r2SCAN+rVV10 gives a surface Si atom (bonded to 3 Si, and to S of the adsorbate; 0.4 Å below the adsorbate-free surface's top heavy atom) beside reacted SF6 (split into F3S (on Si) and 3 × F (on Si)) on bare Si(100), with buckled dimers (p(2×2)) (coverage 0.85 per nm²) (remark: other products may be lower) a shortest bond length Si-Si of 2.34 Å, a longest bond length Si-Si of 2.42 Å and a bond length Si-S (to the adsorbate) of 2.26 Å.